DFT results

crystal, space group, functional, bulk elastic modulus [GPa]
CaLaPdCu, #216, MACE-MPA-0 (machine-learned potential), 51
Ti₃NbC₂, #166, DFT-PBEsol, 164
Ga₃Al₄As₇, #119, PET-MAD-S 1.6+D3(BJ) (machine-learned potential), 68
Ba₄BiCl₅, #71, MACE-MPA-0 (machine-learned potential), 23